Within DFT (PBE), KNaBi2O6 (R3) is found to have a volumetric mass density of 5.754 g/cm^3, a mean NN distance of 2.215 Å, a lattice parameter a of 5.737 Å and a cell length c of 17.50 Å.
rhombohedral LaNaO2 (R-3m, no. 166) was studied in DFT (PBE), where its volumetric mass density equals 4.867 g/cm^3, its mean NN distance equals 2.503 Å, its lattice parameter a equals 3.684 Å, its cell length c equals 16.89 Å and its average distance from the La site to its 6 nearest neighbors equals 2.451 Å.